Simulation summary

Within rev-vdW-DF2, CH3 adsorbed on Ru(0001) precovered with 13.8 O per nm² (1.02 nm² cell) is found to have an adsorbate net charge from Bader charge analysis of -0.01 e, an adsorption-induced work function shift Δφ of -0.32 eV and a harmonic ν_max of the adsorbate of 3114 cm-1.
Within rev-vdW-DF2, the transition state for diffusion of N into the Si-terminated C54-TiSi2(111) surface (axes a < b < c, 1.5 N atoms/nm², between its most stable site up to 2.15 Å deep and that 2.15 to 4.3 Å deep) (remark: the clean surface is partly reconstructed) is found to have a height of N relative to the top atomic plane of the clean surface of -1.91 angstrom, a distance from the nitrogen atom to its nearest silicon neighbor of 1.77 angstrom, a distance from the nitrogen atom to its nearest titanium neighbor of 1.92 angstrom and a net Bader charge of N of -1.87 e.
the ALD surface step SiH4* + Cl* → SiH3* + HCl* on Rh(111) with 6.0 nm⁻² of preadsorbed Cl (1.01 nm² of surface per periodic cell) was studied in r2SCAN+rVV10//rev-vdW-DF2 (remark: not checked against measurements; a pose with a barely broken bond is lower; an adsorbed state may be short-lived; it may split as it lands; a bond is so stretched that an adsorbate may be little more than its pieces; the slab's lower magnetic state isn't used), where its reaction energy with each species adsorbed separately equals -0.13 eV.
an M-phase (P21/c) HfO2 (001) film with 6 layers of metal ions and vacuum on both sides (p(1×2) cell, clean slab) was studied in r2SCAN+rVV10 (remark: not checked against measurements), where its ECoN in cation layer 1 from the surface (mean of both sides) equals 4.9, its ECoN in cation layer 2 from the surface (mean of both sides) equals 6.5 and its ECoN in cation layer 3 from the surface (mean of both sides) equals 6.7.
HfGeTe (space group P4/nmm, no. 129) (structure optimized with r2SCAN) was studied in r2SCAN with spin–orbit coupling + Boltzmann transport with a constant mean free path (remark: the same calculation in r2SCAN missed its lab check; so anisotropic that a polycrystal's value can lie far from the mean), where its apparent carrier conc. n_Hall at 295 K (from magnitude of avg. R_H) equals 0.728 ×10²² cm⁻³ and its μ_H(295 K) per nm of mean free path equals 2.74 cm2/V·s.
Within r2SCAN-D4//PBE0-D3(BJ), the gas-phase reaction Ge2H6 + H2O → GeH2(GeH3)(OH) + H2 (remark: not checked against measurements; the barrier from the reactants' complex may be much higher) is found to have a one-step enthalpic barrier at 298 K, measured from the isolated reactants of 180.6 kJ mol⁻¹.
Within ωB97M-V//r2SCAN+rVV10, the reaction [C4H10O3P]* + Ru(tmm)(CO)3 → [C4H10O3P]Ru(tmm)(CO)2* + CO (Ru(tmm)(CO)3 = tricarbonyl(trimethylenemethane)ruthenium) at a full inhibitor layer of butylphosphonic acid (bound by BuPO3H2 + OH* → PC4H10O3* + H2O; 3.4 per nm²) on amorphous SiO2 surface with an OH density of 4.1 nm⁻² (cell footprint 1.45 nm²) (remark: not checked against measurements; one patch of a glass that a learned potential made; the slab has a lower form) is found to have an energy of the adsorbed products relative to the separated reactants of 0.18 eV and a reaction energy including product desorption, relative to the separated reactants of 0.49 eV.
Within transition-state theory on optB88-vdW//r2SCAN+rVV10 (no better than guessing on published processes), the initial uptake of tetrakis(ethylmethylamido)hafnium with no inhibitor on bare Cu(111) versus bare amorphous Al2O3 (precursor at 10 Pa) (remark: r2SCAN+rVV10 missed its lab check on sticking probabilities; first steps on ideal surfaces, not a film's selectivity; one patch of a glass that a learned potential made; this approach missed its lab check on selectivity; uptake on Cu(111) may be too high; uptake on bare Al2O3 may be too high) is found to have a log10 of the uptake rate on Cu(111) over that on bare Al2O3 (150 °C) of 0.0, a log10 of the uptake rate on Cu(111) over that on bare Al2O3 (250 °C) of 0.0 and a log10 of the uptake rate on Cu(111) over that on bare Al2O3 (350 °C) of -0.3.
the reaction MoHCp2* → MoCp2* + H* on Mo/Si-terminated tetragonal MoSi2(110) was studied in harmonic transition-state theory on optB88-vdW//rev-vdW-DF2 (remark: the same calculation in rev-vdW-DF2 missed its lab check on barriers), where its log10 k_f(200 °C) in s⁻¹ equals 7.9, its log10 k_f(300 °C) in s⁻¹ equals 8.9, its log10 k_f(400 °C) in s⁻¹ equals 9.6 and its log10 of the site-normalized backward rate constant in s⁻¹ at unit coverages, 300 °C equals 8.9.
Within PBEsol on r2SCAN+rVV10 geometries, an anatase-phase TiO2/SnO2 superlattice with (001) interfaces (alternating 3 and 1 cation layers, stress-free, space group P-4m2, axes of the ideal anatase cell with a ≤ b) (remark: this method missed its lab check) is found to have an ε_∞,aa of 6.11, a clamped-ion permittivity along the b axis of 6.11 and an optical dielectric constant along the c axis of 5.62.
a 3-layer stack of BN in Ab Ca Ab stacking (atomic planes listed from the bottom, A/B/C for anions and a/b/c for cations) was studied in r2SCAN+rVV10, where its interlayer distance between the facing atomic planes of layers 1 and 2 from the bottom equals 3.278 angstrom and its interlayer distance between the facing atomic planes of layers 2 and 3 from the bottom equals 3.278 angstrom.
Within ωB97X-D3(BJ), the gas-phase reaction CoCp(CO) + Si(OH)(OSiH3)3 → CoH(OSi(OSiH3)3)Cp(CO) (second reactant: a molecular model of a lone silanol; surface modeled: silica) is found to have an entropy of activation at 298 K and 1 bar relative to the separated reactants on the triplet path of -201.6 J/(mol K) and a zero-point vibrational energy (ZPVE) contribution to the enthalpy of activation from the isolated reactants on the triplet surface of -9.3 kJ mol⁻¹.
Within PBEsol on HSE06 geometries, Fe at an interstitial site paired with B at a substitutional site in diamond cubic Si (charge +1, spin 2, about Cs symmetry, nucleus: Si with 1 B at 2.14 Å, 3 Si at 2.37 to 2.45 Å and 1 Fe at 2.64 Å, 2.64 Å from the atom with the most spin) is found to have a ∫(ρ↑ − ρ↓) dV over the atom's Voronoi cell of 0.026 electrons.
the decomposition of chemisorbed or physisorbed CH3CHCH2N(CH3)CH3 to surface-bound CH3N(CH3)CH2CHCH2 and H on Ni/Si-terminated NiSi(111) was studied in rev-vdW-DF2 (remark: not checked against measurements), where its reaction energy with each species adsorbed separately equals -0.13 eV.
gaseous VF (name: vanadium monofluoride) was studied in PBE0-D3(BJ)//ωB97X-D3(BJ) (remark: not checked against measurements), where its first vertical ionization energy equals 7.56 eV, its adiabatic ionization energy equals 7.49 eV, its E(neutral) − E(anion) with both at the neutral equilibrium geometry equals 0.74 eV, its adiabatic electron affinity equals 0.75 eV and its first VDE of the corresponding monoanion equals 0.79 eV.
Within HSE06 on r2SCAN geometries, an O atom (bonded to 1 Ga and 2 Zn at 1.86 to 1.94 Å) in amorphous InGaZnO_x (In/Ga/Zn molar ratio 3/1/2) (melt-quench model no. 5, without defects) (remark: such values missed their lab check; a learned potential made the glass) is found to have a ¹⁷O C_Q of 5.28 MHz.
Within r2SCAN, Mg at the Σ3 (111)[1-10] symmetric tilt grain boundary in fcc Cu (substituting for Cu 2.1 Å from the boundary plane, one solute atom per 0.66 nm²) (remark: this method missed its lab check) is found to have an energy of the segregated solute minus that of the solute on a substitutional site in bulk Cu of 0.01 eV.
Within LAK ΔSCF on r2SCAN geometries, an O atom (of a hydroxyl; neighbours Ga at 1.90 Å (which has 4 O), In at 2.61 Å (6 O); H at 0.984 Å; 0.98 Å from the defect) at interstitial H (charge +1; as a hydroxyl; nearest metals Ga at 2.4 Å, In at 2.6 Å, In at 2.7 Å, In at 2.8 Å and In at 3.1 Å) in amorphous InGaZnO_x (In/Ga/Zn molar ratio 2/1/3) (remark: a learned potential made the glass; without the cell's charged background, about 0.2 eV higher per unit of positive charge) is found to have an O 1s core-level binding energy shift relative to the O average in the defect-free film of 1.59 eV.
[Co(C5H7O2)(H2O)4]2+ (solvent: water) (octahedral, quintet, ligand bound by 2 carbonyl O; ligand, in any protonation state: acetylacetonate) was studied in B3LYP-D4/C-PCM with no outer waters (remark: a ligand is largely a radical, so the oxidation state is only formal), where its bond length from Co to the ligand's carbonyl O equals 2.071 Å, its shortest bond distance between cobalt and an aqua ligand equals 2.103 angstrom and its longest Co–water bond distance equals 2.122 angstrom.
wurtzite Al0.75Sc0.25N co-doped with Ca (8.33% of cation sites) and Zr (8.33% of cation sites) (stress-free, Al28Sc12Zr4Ca4N48 SQS supercell, one configuration) was studied in PBEsol (remark: the same calculation in r2SCAN+rVV10 missed its lab check), where its electromechanical coupling coefficient k_t² equals 26.4 %.
Within r2SCAN, an O atom (bonded to 1 In and 3 Zn; 3.18 Å from the defect) at interstitial H (charge -1; as a hydroxyl; nearest metals Zn at 2.3 Å, Zn at 2.3 Å, In at 2.5 Å, Zn at 2.6 Å and Zn at 2.6 Å) in amorphous In-Zn oxide (In:Zn = 1:5) (remark: not checked against measurements; a learned potential made the glass; it may ionize in a larger cell; metals trap two of the electrons, and in HSE06 such forms are almost never as stable as charge +1; includes a lasting rearrangement of the glass; without the cell's charged background, about 0.2 eV higher per unit of positive charge; with the core hole its sign may differ) is found to have a ΔE_B(O 1s, initial state) with respect to the pristine-film O average of -0.21 eV and a change in the atom's initial-state O 1s binding energy on introducing the defect of 0.04 eV.
HCO adsorbed on Al-terminated RuAl(100) was studied in optB88-vdW//rev-vdW-DF2 (remark: the same calculation in rev-vdW-DF2 missed its lab check), where its E_form (ref. CH4(g), H2O(g), H2(g)) equals 1.01 eV.
an extra Ni atom in hydrogenated amorphous silicon nitride (SiN:H) with 20% H (charge -1, Fermi level at mid-gap, mean over cells' lowest sites) was studied in r2SCAN (remark: not checked against measurements; the glass is a bond-switching model; the guest binds to a flaw of the glass in some cells), where its heat of solution relative to bulk Ni equals 1.76 eV and its solution energy with a gas-phase Ni atom as reference equals -2.83 eV.
tetragonal (P42/nmc) Hf0.5Zr0.5O2 with Ti on 6.25% of the cation sites (clamped to the polar phase's (111) plane at -1% biaxial strain, in its own lowest orientation, one quasi-random Hf15Zr15Ti2O64 cell) was studied in r2SCAN (remark: the same calculation in r2SCAN+rVV10 missed its lab check; the tetragonal cell is distorted, and is tetragonal only on average), where its mean static dielectric constant at fixed strain equals 31.1, its strain-clamped static relative permittivity normal to the film, c axis at about 55° to the normal equals 25.7, its minimum principal value of the static relative permittivity tensor at fixed strain equals 18.6, its intermediate principal component of the static permittivity tensor (clamped) equals 28.5 and its ε_max^S (static, largest principal value) equals 46.1.
Within r2SCAN+rVV10, the hydroxylated (0001) surface of α-Al2O3 (15.3 bridging OH per nm²) after OH-to-Cl exchange of 5.1 per nm² (simulation cell with a 1.37 nm² cross-section parallel to the surface) (remark: a rebuilt layer, which a real surface needn't reach; from a provisional projection) is found to have a mean Cl-Al ICOHP for added Cl bonded to 1 Al of -6.81 eV and a mean ICOBI per Cl–Al bond, added Cl with 1 Al neighbours of 0.80.
Within LDA, charge-compensated Nb-doped polar orthorhombic Hf0.5Zr0.5O2 (Pca2_1) with Nb on 12.5% and vacancies on 3.12% of the cation sites (stress-free, Zr14Hf13Nb4O64 SQS supercell, one configuration) (remark: not checked against measurements) is found to have a mean high-frequency relative permittivity of 5.52.
Within HSE06 ΔSCF on r2SCAN+rVV10 geometries, an F atom (bonded to 2 Ti of the surface) of reacted F2 (split into 2 × F (on Ti)) on pristine anatase TiO2(101) (coverage 0.86 × 10¹⁴ cm⁻²) (remark: its lab check passed, but had no case like this; other products may be lower) is found to have a F 1s binding energy (referenced to the vacuum level of the adsorbate-free surface, calibrated to one measured line) of 690.28 eV.
Within PBEsol on r2SCAN geometries, Li interstitial in a-Ta2N (largest interstitial voids as initial sites, relaxed, arithmetic mean over sites) (remark: not checked against measurements; a learned potential made the glass; the glass settled further at some sites) is found to have a heat of solution relative to bulk Li of -0.29 eV.
Within r2SCAN, a Ga atom (bonded to 4 O at 1.80 to 1.92 Å) in amorphous InGaZnO_x (In/Ga/Zn molar ratio 1/1/2) (melt-quench model no. 1, without defects) (remark: such values missed their lab check; a learned potential made the glass) is found to have a ⁷¹Ga quadrupole coupling constant (C_Q) of 18.0 MHz and an EFG asymmetry parameter η of 0.49.
Within RPBE//rev-vdW-DF2, the reaction TiBr4* + SiH3* → TiBr3* + SiH3Br* on Si-terminated TiSi(210) (axes b < c < a) (remark: a lower minimum lies just before the saddle) is found to have a barrier height from the separately adsorbed reactants of 0.73 eV.
the aqueous oxidation of the Si-Si bond of SiH(SiH3)F-SiH3 (a cluster model of silicon) by H2O2 (3 further explicit waters, etchant at 1 mol/L, multistep oxidation) was studied in LC-ωPBE-D3(BJ)/SMD//B3LYP-D4 (remark: this method missed its lab check), where its complexation free energy at 25 °C (reactant complex minus separated reactants) equals 23.0 kJ mol⁻¹, its ΔG of the adduct intermediate with respect to the separate reactants at 25 °C equals 41.0 kJ mol⁻¹, its Gibbs free energy of TS2 (Si–O formation, Si–Si and O–O cleavage, H transfer) relative to the separated reactants at 25 °C equals 88.3 kJ mol⁻¹ and its G_rel of the product complex (25 °C, reference: infinitely separated reactants) equals -492.2 kJ mol⁻¹.
Within transition-state theory on HSE06-D3(BJ)//r2SCAN+rVV10, the reaction [C2F3O2]* + Ru(EtCp)2 → EtCp* + [C2F3O2]Ru(EtCp) (Ru(EtCp)2 = bis(ethylcyclopentadienyl)ruthenium) at a full inhibitor layer of CF3COOH (bound by CF3COOH + NH2* → C2O2F3* + NH3; 3.4 per nm²), less one molecule per cell, on amorphous Si3N4 with 4.3 NH2 and 4.3 NH per nm² (1.16 nm² cell, gas at 10 Pa) (remark: not checked against measurements; from a constrained structure, not a true saddle; its edge-sharing tetrahedra may be unusually reactive; one patch of a glass that a learned potential made; the final products' energy is unknown; the slab has a lower form; with estimated vibrations) is found to have a log10(net TOF / s⁻¹) at 150 °C, without competing reactions of -55.5, a log10(net TOF / s⁻¹) at 250 °C, without competing reactions of -45.2 and a log10(net TOF / s⁻¹) at 350 °C, without competing reactions of -38.1.